Calculated properties

Q: What does DFT-r2SCAN give for tetragonal GaPt4Ti5 (P4/mmm)?
A: The distance between the nearest titanium and platinum atoms is 2.77 Å and the closest Ga–Ga contact distance is 2.82 Å.

Task: estimate the r2SCAN+rVV10 result for CsTl2NbO4 (Pmn21).
Answer: distance between the nearest niobium and oxygen atoms 1.81 Å, distance between the nearest thallium and oxygen atoms 2.48 Å and distance between the nearest cesium and oxygen atoms 2.97 Å

Q: What does DFT-r2SCAN give for BaCaAg2 (P4/mmm)?
A: The closest Ag–Ag contact distance is 3.05 Å, the distance between the nearest calcium and silver atoms is 3.16 Å and the distance between the nearest barium and silver atoms is 3.59 Å.

Q: What does DFT-r2SCAN give for orthorhombic ZnAu8 (Immm)?
A: The closest Au–Au contact distance is 2.82 Å and the distance between the nearest gold and zinc atoms is 2.85 Å.